Calculated properties

| Formula | Symmetry | Case | Theory | Remark | Result | measured |
|---|---|---|---|---|---|---|
| CrReCo₂P₂ | Pmn2₁, no. 31 | - | DFT (PBE) | - | spin polarisation near the Fermi level 28.79 %; largest spin moment on one atom 2.236 μB | - |
| ZrMoC₂ | R-3m, no. 166 | -2.4% uniaxial strain along [0001] | DFT (PBE) | - | density of states within about 0.2 eV of the Fermi level 0.349 states/eV per atom; mean Fermi velocity 4.760 10⁵ m/s; energy relative to the unstrained cell 9.221 meV/atom; uniaxial stress, positive in tension -10.57 GPa | - |
| ordered Sn₀.₁₂₅Si₀.₈₇₅ | Pm, no. 6 | - | GFN1-xTB (tight binding) | - | volume 23.0 Å³/atom | - |
| HfSe₂ | - | nanosheet | PW91 | - | electron affinity 4.98 eV | - |
| CoNi₃GeSi₃ | Pm, no. 6 | - | PW91 | - | calculated band gap 0.00 eV | - |
| Hf4CN2 | Cmme | +0.8% biaxial strain in the (001) plane | SevenNet-0 (machine-learned potential) | - | volume 13.9 Å³/atom | - |
| RbCr₂O₆ | Fd-3m, no. 227 | - | PW91 | doubtful: it includes the strain energy of another functional's geometry | formation energy -1.64 eV/atom | - |
| NaAlTe₂ | I4/mcm, no. 140 | -1.5% biaxial strain in the (001) plane, other dimensions held | DFT (PBE) | - | hole mass (harmonic mean over directions) 0.722 m_e; energy relative to the unstrained cell 2.195 meV/atom; mean in-plane stress, positive in tension -0.808 GPa | - |
| LiAg₂Al | P4/mmm, no. 123 | P4/mmm order with 67% unlike pairs | DFT (PBE) | doubtful | density of states within about 0.4 eV of the Fermi level 0.245 states/eV per atom; energy relative to the Fm-3m order 15.58 meV/atom | - |
| ordered MoS₀.₇₅Se₀.₇₅Te₀.₅ | P3m1, no. 156 | - | PET-OMat-S+D3(BJ) (machine-learned potential) | without LO-TO splitting | highest zone-center phonon frequency 443 cm-1 | - |
| CaAg | Cmcm | - | revTPSS | - | density of states within about 0.2 eV of the Fermi level 0.591 states/eV per atom | - |
| ordered Pb₃P₀.₅As₁.₅ | R-3m, no. 166 | - | DFT (PBE) | - | calculated band gap 0.00 eV | - |
| Mo₂VReS₈ | Pmm2, no. 25 | +1% biaxial strain in the (010) plane | DFT-LDA | - | density of states within about 0.4 eV of the Fermi level 0.360 states/eV per atom; energy relative to the unstrained cell 2.294 meV/atom; mean in-plane stress, positive in tension 2.353 GPa | - |
| Mn₂Sb₂Te₅ | P-3m1, no. 164 | - | DFT-LDA | - | density of states within about 0.2 eV of the Fermi level 0.209 states/eV per atom; spin polarisation near the Fermi level 10.44 %; largest spin moment on one atom 4.577 μB | - |
| PdSb | Fm-3m | - | DFT (PBE) | - | formation energy -0.24 eV/atom | - |
| rock-salt SnTe | Fm-3m, no. 225 | - | PET-OMAD-S (machine-learned potential) | - | bulk modulus 44 GPa | bulk modulus = 42 GPa (NaCl type, mean cation polyhedral modulus, equals crystal's by symmetry) |